[r²SCAN] Y3In2N5 [R-3m], (11-20) surface plane, 6.9 Å thick: valence band maximum below the vacuum level = 3.6 eV
[PET-MAD-S 1.6+D3(BJ) (machine-learned potential)] HfZrO4 [P21]: volume per atom = 11 Å³ per atom
[PBE] In2GaAlSb4 [P3m1], substitutional Pb on the In site (PbIn) (site 2 of 2), substituted fraction x = 1/8: calculated electronic gap between occupied and empty levels = 0.000 eV
[HSE06@PBE] MoSTe [Cm], free-standing 2D crystal, thickness of 2 layers: calculated energy gap = 1.3 eV
[PBE] Cu2TlTe2 [I4/mmm], (100) surface plane, 3.9 Å thick: work function = 4.9 eV
[MACE-MPA-0 (machine-learned potential)] Hg4S2SeTe [Cm], (010) surface, 10.8 Å film: E_surf = 0.1 J/m^2
[PBEsol] Pt2STe [P21/m], (010) surface plane, 5.7 Å thick: work function = 4.9 eV
[r²SCAN] IrPd2NiSi2 [P3m1], (11-20) surface plane, 7.9 Å thick: work function = 4.8 eV
[revTPSS] YTaO4 [P21/c], (010) surface, 7.4 Å film: EA = 3.8 eV
[r²SCAN] δ-HfN, neutral interstitial B atom (B(i)), 54 atoms per supercell: largest atomic shift in the host crystal = 1.534 Å
[PET-OMat-S (machine-learned potential)] ZrMoN2 [P-6m2], (11-20) surface, 8.8 Å film: E_surf = 1.8 J/m^2
[PBEsol] HfZrCN [P3m1], substitutional Na on the Hf site (NaHf), substituted fraction x = 1/9: N(E) within ~0.4 eV of EF = 0.314 states/eV per atom
[PBE] CdHgTe2 [P3m1], (11-20) surface plane, 4.7 Å thick: valence band maximum below the vacuum level = 5.4 eV
[LDA] ZnCd3Se4O12 [P-1]: enthalpy of formation = -1.2 eV/atom
[PBEsol] Al4P3As [Pm]: lattice constant a = 9.570 Å, b-axis lattice constant = 3.909 Å, c = 9.573 Å, interaxial angle β in the conventional cell = 109.5 degrees
[PBE] HfZr [P-6m2], (11-20) surface, 11.1 Å film: work function = 3.1 eV